According to DFT-HSE06, a near-interface V_O–H complex for HfO2/SiO2 on Si(001) in model 2 (d = 0.8 Å from interface 1 (upper Si(001)/a-SiO2 interface) into amorphous SiO2) (remark: one site in one model; not checked against measurements) has a binding energy relative to an isolated H atom with the Fermi level at the Si valence band maximum (positive = bound) of 1.70 eV and a binding energy relative to an isolated H atom with the Fermi level at Si midgap (positive = bound) of 1.14 eV.
According to DFT-r2SCAN, a P antisite on the Ga site in gallium(III) phosphide (+1 charge state, Td symmetry) (remark: the cell may be too small) has an average distance between the defect P atom and 4 neighboring P atoms (64-site supercell, single k-point) of 2.323 Å and a net integrated spin magnetization of 1 Bohr magnetons.